Calculated properties

compound	space group	system	method	remark	result
ScVTe10	Amm2	2D sheet, 2 layers	PBE+D3(BJ)	doubtful	mean density of states in a window of roughly ±0.2 eV centred on EF 0.439 states/eV per atom; spin polarisation of the electronic states near the Fermi level 12.65 %
ordered In0.5Ga0.5Se(110) slab	P4/mmm	5.7 Å film	PBEsol+D3(BJ)	-	mean density of states in a window of roughly ±0.2 eV centred on EF 0.337 states/eV per atom
MgYAg(10-10) slab	P-62m	19.6 Å film	r2SCAN+SOC	-	mean density of states in a window of roughly ±0.2 eV centred on EF 0.878 states/eV per atom
HfCoSi(110) slab	F-43m	6.1 Å film	PBEsol	-	mean density of states in a window of roughly ±0.2 eV centred on EF 0.896 states/eV per atom; maximum site-projected spin moment 0.000 μ_B